Relaxed structures from a DFT study of a free-standing 0.84 nm thick (001) film of NiSi (Pnma); 12 atomic layers, both faces Si-terminated and cut 0.59 Å above the next Ni layer

They can include metastable forms, forms that only their symmetry keeps from distorting, and reference structures, such as a clean host or a free molecule. Many lattices were held, and may come from another functional.

A film (6 Ni and 6 Si atoms, spin-polarized), relaxed in r2SCAN:
12
Lattice="3.3378 0 0 0 5.1166 0 0 0 22.4" pbc="T T F"
Si 2.503 3.528 7.692
Ni 0.834 5.014 8.164
Ni 0.834 2.514 8.777
Si 2.503 0.942 9.286
Si 0.834 4.186 10.297
Ni 2.503 2.601 10.869
Ni 2.503 0.042 11.531
Si 0.834 1.628 12.103
Si 2.503 3.501 13.114
Ni 0.834 5.072 13.623
Ni 0.834 2.455 14.236
Si 2.503 0.97 14.708
